Calculated properties

| crystal | space group | theory | magnetization M [Bohr magnetons per atom] |
|---|---|---|---|
| CePtIn3 | #107 | PBEsol+SOC | 0.13 |